Simulation summary

| Compound | Space group | System | Method | Remark | Result |
|---|---|---|---|---|---|
| hexagonal Pd2Ge | - | Ag-on-Pd substitution (AgPd) (11-fold site), dopant: Ag, 16.7% | WC | - | density of states within about 0.4 eV of the Fermi energy 0.194 states/eV per atom |
| Ti3Pt4Si4 | C2/m, #12 | As-on-Si substitution (AsSi) (next to 6 Pt and 3 Ti), 1 out of 12 | PBEsol | - | density of states within about 0.4 eV of the Fermi energy 0.572 states/eV per atom |
| Hf3Co2Ni2Si5 | Pmm2, #25 | neutral Si on the Co site (SiCo) (next to 2 Hf and 6 Si), supercell of 24 atoms | r²SCAN | - | average nearest-neighbor outward relaxation at the defect site 0.183 Å; maximum displacement of a host atom from its unrelaxed position 0.457 Å |
| ZrCoNiSn(110) surface | F-43m, #216 | thickness t = 4.4 Å | r²SCAN | - | vacuum work function 3.9 eV |
| ordered InP0.75As0.25 | Pmm2, #25 | neutral In vacancy (VIn) (next to 4 P), pure-element reservoirs, 32-atom supercell | PBEsol | - | energy of formation 4.3 eV |
| YLuTa2O8 | I-4 | - | MACE-MPA-0 (machine-learned potential) | - | V/N 12 Å³/atom |
| Cu5Ge | R32 | neutral Ge vacancy, 24-atom cell, Cu-rich | SG4 | doubtful: it includes the strain energy of another functional's geometry | energy of formation 1.6 eV |
| PbSn2SSe2(110) surface | I4/mmm, #139 | thickness t = 5.9 Å | PBEsol | - | EA 3.3 eV |
| InGaAlP3 | Cmc21 | (110) surface, 3.9 Å film | HSE06 | - | ionization energy 6.2 eV |
| LaOH(11-20) surface | R-3m, #166 | thickness t = 4.0 Å | HISS | - | EA 1.0 eV |
| BiSnO2Br | Fmm2, #42 | - | MACE-MPA-0 (machine-learned potential) | - | VRH shear modulus G 20.56 GPa; VRH Young's modulus 54.15 GPa; max. Γ phonon freq. (computed cell) 465.4 cm-1; νH 0.317; polycrystalline longitudinal sound velocity 3.295 km/s; transverse wave speed cT in a polycrystalline solid 1.705 km/s |
| Pd6CuAl2 | Fmmm, #69 | - | r²SCAN | - | density of states within about 0.2 eV of the Fermi energy 0.318 states/eV per atom |
| K2PdCd2Cl8 | C2/m | - | r²SCAN | - | formation energy from the elements -1.4 eV per atom |
| Mg5Rh4Pt(110) surface | P4/mmm, #123 | thickness t = 8.7 Å | r2SCAN+SOC | - | density of states within about 0.2 eV of the Fermi energy 0.618 states/eV per atom |
| PtCu6 | R-3m, #166 | Ag-on-Pt substitution (AgPt), 1 out of 4 | r²SCAN | - | unit-cell parameter a 4.092 Å; unit cell dimension c 17.64 Å; average of the 8 shortest interatomic distances from the doping site 2.555 Å; volume change per atom 0.474 % |
| Co3PdNi2 | P3m1 | - | MACE-MPA-0 (machine-learned potential) | - | compression modulus 196 GPa |